DFT results

* ordered Sn0.1Si0.4Ge0.5 (space group R3m, no. 160), biaxial ε∥ = +1%, (11-20) plane: PBE computed bandgap 0.0 eV
* diamond cubic elemental lead: r2SCAN ρ_calc 8.280 g/cm3, average nearest-neighbor distance 3.000 Å, a 6.927 Å, Pb-site bond length averaged over the 4 nearest neighbours 3.000 Å [measured: Pb (fcc, Fm-3m): density 11.4 g/cm³ (293 K)]
* CoNiRu2Si8 (space group P4mm, no. 99), under 6 GPa: PBE dilatation ΔV/V -3.466 %
* ScZnSi (space group P-6m2): r2SCAN bulk modulus B0 97 GPa
* ordered PdGe0.5Si0.5 (space group P21/m, no. 11), +2.25% [010] uniaxial strain, lateral dimensions fixed: PBE DOS within ~0.2 eV of EF 0.284 states/eV per atom
* ordered GaSb0.75As0.25 (space group Cm, no. 8): LDA volume 26 A^3/atom
* ordered Sn0.5Si0.5O2 (space group Pmn21, no. 31), biaxial ε∥ = +1%, (001) plane: vdW-DF-C09 directionally averaged hole effective mass (harmonic mean) 2.142 m0, strain energy Es 2.229 meV/atom, average in-plane stress (tensile positive) 3.479 GPa
* CoFe5Ni4 (space group P2/m, no. 10): MEAM (force field) volume 11 A^3/atom